Formula & Space group & System & Functional & DOS near E$_{F}$ (about ±0.2 eV) [states/eV per atom] & Spin polarization near the Fermi level [%] & Largest local magnetic moment (spin contribution) [μ_B] & Strain energy E$_{s}$ [meV/atom] & Average in-plane stress (tensile positive) [GPa] \\
\hline
Bi2 Pr1 Zn3 & P$\bar{3}$m1 & +3.6% biaxial strain in the (0001) plane, other dimensions held & PBEsol & 1.565 & 78.58 & 2.147 & 23.06 & 4.334 \\